Within LC-ωPBE-D3(BJ)/SMD//B3LYP-D4, acid hydrolysis of the Al–O bond in the Al2O3 cluster model Al(OH)2(H2O)-OAl(OH)2(H2O) by aqueous H3O⁺ (1 M etchant, +3 explicit H2O, hydrolytic cleavage) (remark: this method missed its lab check; the change with temperature is unreliable; the metal has fewer neighbors than in many solids, so may react far more easily than its film; the metal may hold too few waters; ωB97M-V's barriers on metals are below measured ones; forms with a further bridge, which can be much lower, were left out) is found to have a log10(k_Eyring/s⁻¹) per bond at 80 °C with 1 mol/L etchant of 4.6 and a log10(k_Eyring/s⁻¹) per bond at 160 °C with 1 mol/L etchant of 5.8.
the breaking of the Si-C bond in a cluster model of SiC or SiCO, Si(OH)F2-CH2SiH3, by H2O in the aqueous phase (microsolvated by 3 additional waters, in pure water, associative channel) was studied in DLPNO-CCSD(T)/CBS//B3LYP-D4 plus ωB97M-V/SMD solvation (remark: this method missed its lab check; the change with temperature is unreliable), where its base-10 logarithm of the per-bond Eyring rate (s⁻¹) in neat water at 80 °C equals -14.3 and its base-10 logarithm of the per-bond Eyring rate (s⁻¹) in neat water at 160 °C equals -10.8.